Calculated properties

r2SCAN meta-GGA gives GaS2BrO8 [#12] a mean electron mass of 1.00 electron masses.

r2SCAN meta-GGA predicts that delafossite AgScO2 [R-3m] has a hole mass (in the ab plane) of 0.82 m_e and a hole mass (along c) of 1.3 m_e.

r2SCAN meta-GGA gives Pd5TaAs [#123] an electrons per atom (filled shells, Ta 5d) of 3.6, a band centre from the Fermi level (filled shells, Ta 5d) of -3.89 eV, an electrons per atom (filled shells, Pd 4d) of 9.2, a band centre from the Fermi level (filled shells, Pd 4d) of -4.01 eV, an electrons per atom (filled shells, As 4s) of 1.6 and a band centre from the Fermi level (filled shells, As 4s) of -12.18 eV.

r2SCAN meta-GGA gives Zn3Pt12Ge [#123] a plasma frequency of 4.52 eV, a rms Fermi velocity of 3.78 ×10⁵ m/s, a resistivity times mean free path of 9.98 ×10⁻¹⁶ Ω m², a lowest plasma frequency of 3.72 eV, a highest plasma frequency of 4.87 eV and a resistivity times mean free path along best axis of 8.67 ×10⁻¹⁶ Ω m².